Task: estimate the DFT (r2SCAN) result for CaLaN4 (space group C2).
Answer: E_surf for the lowest-energy termination of the most easily formed face in the N-rich limit 0.38 J/m^2 and N-rich-limit work function ϕ of the energetically favoured termination of the easiest-to-form face 3.32 eV

Q: What does DFT (r2SCAN) give for HfTaN (space group P-3m1) (rich: N)?
A: The E_surf for the lowest-energy termination of the most easily formed face in the N-rich limit is 2.09 J/m^2 and the N-rich-limit work function ϕ of the energetically favoured termination of the easiest-to-form face is 3.84 eV.

Task: estimate the DFT (r2SCAN) result for La3Ta2N6 (space group I4/mmm).
Answer: E_surf for the lowest-energy termination of the most easily formed face in the N-rich limit 1.09 J/m^2 and N-rich-limit work function ϕ of the energetically favoured termination of the easiest-to-form face 1.76 eV

Q: What does DFT (r2SCAN) give for delta′-Ti2N?
A: The E_surf for the lowest-energy termination of the most easily formed face in the N-rich limit is 2.06 J/m^2 and the N-rich-limit work function ϕ of the energetically favoured termination of the easiest-to-form face is 3.58 eV.